compound, case, method, remark, "O 1s binding energy shift without final-state effects, relative to the O average in the defect-free film [eV]", initial-state chemical shift of the O 1s XPS binding energy from the same atom's defect-free value [eV]
InGaZnO4 in the amorphous phase, "O atom (bonded to 1 In, 1 Ga and 2 Zn; 2.86 Å from the defect) at an O vacancy (charge 0; the missing O was bonded to 1 In and 2 Ga; nearest metals Ga at 1.9 Å, In at 2.2 Å, Ga at 3.0 Å, In at 3.0 Å and Zn at 3.5 Å)", DFT (r2SCAN), not checked against measurements; a learned potential made the glass; includes a lasting rearrangement of the glass; with the core hole its sign may differ, 0.56, 0.08